Ni(CH3C(CH2)CH3)Cl adsorbed on Al-terminated NiAl(100) by rev-vdW-DF2 (remark: a bond is so stretched that an adsorbate may be little more than its pieces) -> shortest bond from adsorbate Ni to surface Al 2.34 Å, shortest bond from adsorbate Ni to surface Ni 2.73 Å, shortest bond from adsorbate C to surface Al 2.08 Å, shortest bond from adsorbate Cl to surface Al 2.29 Å, longest C-C bond length within the adsorbate 1.57 Å, Ni-Cl bond length within the adsorbate 2.34 Å